{"formula": "cubic ThPb", "sg": "Fm-3m, cubic", "xc": "LDA", "reflectance at 58.4 nm by TDDFT [%]": 1.9, "reflectance at 30.4 nm by TDDFT [%]": 0.69, "depth of absorption at 58.4 nm by TDDFT [nm]": 17.8, "depth of absorption at 30.4 nm by TDDFT [nm]": 21.1}